Simulation summary

gaseous H2S2, name: disulfane by ωB97M-V without VV10//ωB97X-D3(BJ) → dipole moment 1.10 D
loss of H from cyclo[CH2CH2CHCHCH](a) to yield CpH(a) + H(a) on NiSi2 (Si-terminated (111) surface) by rev-vdW-DF2 (remark: the barrier may be too low, as DFT didn't follow the whole path) → carbon-hydrogen distance in the activated complex (bond being broken) 1.95 Å, TS imaginary mode frequency with a frozen slab (absolute value) 177 1/cm, total net Bader charge of the adsorbed species in the TS geometry -0.84 e, ZPE correction to Ea,fwd -0.18 eV
GaH3⁻ formation from gaseous GaH3(NH3) by electron-induced dipolar dissociation with loss of NH3⁺ by ωB97M-V//ωB97X-D3(BJ) (remark: not checked against measurements) → thermodynamic energy threshold E_thr at 0 K 10.67 eV
RuCl2(CO)* dissociation to RuCl(CO)* + Cl* over the Ru/Si-terminated CsCl-type RuSi(110) slab by optB88-vdW//rev-vdW-DF2 (remark: this method puts whole depositions too far uphill) → reaction energy with each species adsorbed separately 0.13 eV
gaseous IrS2, name: iridium disulfide by binary-encounter-Bethe (BEB) theory on Hartree-Fock orbitals with an ωB97M-V threshold (remark: not checked against measurements; Hartree-Fock's electronic state may differ from DFT's; spin-contaminated) → total electron-impact ionization cross section at 70 eV 12.0 Å², total electron-impact ionization cross section at 100 eV 11.4 Å², total electron-impact ionization cross section at 200 eV 8.91 Å², total electron-impact ionization cross section at 500 eV 5.17 Å², total electron-impact ionization cross section at 1000 eV 3.12 Å²
elementary step CH2CH(CH2)O* + * → CH2CHCH2* + O* on Rh(211) by RPBE//rev-vdW-DF2 (remark: not checked against measurements) → reaction energy with each species adsorbed separately -1.63 eV
polar Pca2₁ HfO2 containing Sc on 6.25% of cation sites together with compensating O-site vacancies on 1.56% of O sites, (001)-oriented film at -1% biaxial strain, single Hf30Sc2O63 special quasirandom structure by r²SCAN+rVV10 → effective coordination number (ECN) of Sc 6.3, mean bond length around Sc 2.127 Å, effective coordination number (ECN) of Hf 6.7, mean bond length around Hf 2.120 Å, effective coordination number (ECN) of O 3.4, mean bond length around O 2.119 Å
cubic yttria, iridium-on-yttrium substitution (Ir_Y), 8a site, CN = 6 (O), d_avg = 2.28 Å by r2SCAN → nearest-neighbour distance dNN of Ir (neighbour: O), charge +3 1.97 Å, Ir displacement from the ideal lattice site, charge state +3 0.00 Å, nearest-neighbour distance dNN of Ir (neighbour: O), charge +1 2.07 Å, Ir displacement from the ideal lattice site, charge state +1 0.00 Å, nearest-neighbour distance dNN of Ir (neighbour: O), charge -2 2.17 Å, Ir displacement from the ideal lattice site, charge state -2 0.20 Å
gas-phase reaction SiH3Cl + HF → SiH3F + HCl by r²SCAN-D4//PBE0-D3(BJ) → 298 K reaction enthalpy -36.8 kJ/mol
L12 Al3Sc (Pm-3m), Ru on Sc's site by PBEsol (remark: not checked against measurements) → relaxation volume ΔV_rel -6.3 Å³, minimum dE_f/dε over defect orientations for biaxial tensile strain in the (001) plane 40 meV/%, (dE_f/dε_∥)_max over orientations, (001) biaxial strain, tension positive 90 meV/%, minimum ∂E_form/∂ε over orientations, uniaxial tension along [100] with lateral relaxation -4 meV/%, strain sensitivity of the defect formation energy under [100] uniaxial tensile stress, signed maximum over orientations 37 meV/%
gaseous InF3(NHMe2), name: (dimethylamine)trifluoroindium by r²SCAN-D4//ωB97X-D3(BJ) (remark: not checked against measurements) → ionization energy without geometry relaxation 10.89 eV, adiabatic ionization potential (cation consists of loosely bound fragments) 8.96 eV, adiabatic EA 1.32 eV, anion VDE 2.49 eV
decomposition of the HCl adsorbate to Cl and H adatoms on ruthenium (0001) by r²SCAN+rVV10//rev-vdW-DF2 (remark: the same calculation in rev-vdW-DF2 missed its lab check; no saddle was found on the path) → proposed-path barrier height above the adsorbed initial state 0.19 eV, E_max(proposed path) − E(gas-phase reactant) -0.28 eV
monoclinic P21/c Hf0.5Zr0.5O2 with 3.12% cation-site Be doping and 1.56% of O sites vacant for charge compensation, Zr16Hf15BeO63 SQS supercell, one configuration, matched to the polar phase's (111) plane at 0% biaxial strain, own lowest-energy orientation by PBEsol (remark: not checked against measurements; the monoclinic phase is strongly distorted) → short lattice constant of the pseudocubic cell 5.078 Å, intermediate pseudocubic lattice constant 5.164 Å, largest pseudocubic lattice parameter 5.375 Å
amorphous In-Ga-Zn oxide (In:Ga:Zn = 1:4:1), O atom (bonded to 3 Ga; to 2 In and 1 Ga without the defect; 2.61 Å from the defect) at interstitial H (charge -1; as a hydroxyl; nearest metals Ga at 2.4 Å, Ga at 2.5 Å, In at 2.6 Å, Ga at 2.7 Å and In at 2.9 Å) by r2SCAN (remark: such values missed their lab check; a learned potential made the glass; metals trap two of the electrons, and in HSE06 such forms are almost never as stable as charge +1; includes a lasting rearrangement of the glass) → nuclear quadrupole coupling constant C_Q of ¹⁷O 5.30 MHz, electric field gradient asymmetry parameter 0.19
anatase TiO2 with 1 Pb for Ti and 2 F for O in 8 formula units, lowest arrangement found, stress-free, space group P-42m, the ideal anatase cell's axes a ≤ b by PBEsol on r²SCAN+rVV10 geometries (remark: not checked against measurements) → average BEC of O along a -3.00 e, site-averaged b-axis Born effective charge of oxygen -3.00 e, mean O Born charge Z* parallel to the c axis -2.97 e, average BEC of F along a -2.25 e, site-averaged b-axis Born effective charge of fluorine -2.25 e, mean F Born charge Z* parallel to the c axis -0.97 e
La-doped β-Ga2O3 (C2/m, 8.33% of Ga sites substituted, 3.2×10²¹ cm⁻³), r2SCAN cell dimensions of the dopant-free crystal, periodic neutral dopants on 6-coordinate sites with O ligands, spin-orbit effects excluded by TASK on r²SCAN geometries (remark: the same calculation in HSE06 missed its lab check; other states lie between the host-like edges) → calculated Δ(EC − EV) on doping for the host-like band edges 0.353 eV